First-principles data

We ran GGA-PBE on a neutral arsenic vacancy in ordered InAs<sub>0.25</sub>Sb<sub>0.75</sub> (space group P-4m2) (32-atom cell) and found that its mean radial shift ⟨Δr⟩ of the defect's first neighbours (negative if inward) is 0.075 Å and its largest displacement magnitude among host-lattice atoms is 0.668 Å.